[DFT (PBEsol)] diffusion of the pair of substitutional Ta and a vacancy on Ti sites along the (011) twin boundary in C54 TiSi2, with a the shortest axis and c the longest (remark: not checked against measurements; a path might leave an antisite behind): [100] migration barrier = 4.75 eV, migration barrier along the easiest direction, referenced to bulk = -0.75 eV, migration barrier in the easiest direction minus the bulk's, plus the segregation energy = -1.03 eV
[RPBE] diffusion of the pair of substitutional Sb and a vacancy on Si sites in bulk C11b MoSi2 (remark: not checked against measurements): migration energy = 0.89 eV
[RPBE] diffusion of the pair of substitutional Si and a vacancy on Al sites along the Σ3 (112)[1-10] symmetric tilt grain boundary in CsCl-type RhAl (remark: not checked against measurements): [1-10] migration barrier = 1.67 eV, [11-1] migration barrier = 2.13 eV, migration barrier along the easiest direction, referenced to bulk = -0.40 eV, migration barrier in the easiest direction minus the bulk's, plus the segregation energy = -0.37 eV
[optB86b-vdW on r²SCAN geometries] TaN (space group No. 189), vacancy-mediated Si diffusion, on Ta's site, paired with a vacancy of Ta (remark: not checked against measurements; activation energies built on it missed their lab check): migration barrier E_m (∥ [001]) = 3.81 eV, E_m (3D), upper bound = 5.09 eV, highest saddle-point energy for solute jumps, relative to the most stable solute–vacancy pair = 3.79 eV
[RPBE on r²SCAN geometries] NbB2 (space group P6/mmm), Fe migration by the vacancy mechanism, on Nb's site, paired with a vacancy of Nb (remark: not checked against measurements; an upper bound; activation energies built on it missed their lab check): in-plane migration barrier, (001) plane = 4.55 eV, E_m (3D), upper bound = 6.29 eV, highest saddle-point energy for solute jumps, relative to the most stable solute–vacancy pair = 1.36 eV
[RPBE on r²SCAN geometries] NbSi2 (space group No. 180), vacancy-mediated Cu diffusion, on Si's site, paired with a vacancy of Si (remark: not checked against measurements; activation energies built on it missed their lab check): migration barrier E_m (∥ [001]) = 0.72 eV, E_m (3D), upper bound = 0.96 eV, highest saddle-point energy for solute jumps, relative to the most stable solute–vacancy pair = 0.72 eV
[HSE06 hybrid DFT] zinc-blende SiC, P–vacancy pair moving on the Si sublattice, path: the lowest for long-range travel, charge 0 (remark: not checked against measurements): migration barrier = 5.12 eV
[RPBE] diffusion of the pair of substitutional Nb and a vacancy on Ni sites in bulk CsCl-type NiAl (remark: not checked against measurements): migration energy = 2.35 eV